DFT results

HSE gives $\mathrm{V_{S}}^{0}$ (3-fold site) in CuSbS$_{2}$ in P$\bar{1}$, no. 2 (32 atoms/cell) a theoretical widest gap near the Fermi level of 1.418 eV and a theoretical gap between filled and empty levels of 1.418 eV. Measurements on undoped CuSbS2 (phase not stated) find a band gap of 1.55 eV (300 K, indirect, optical absorption).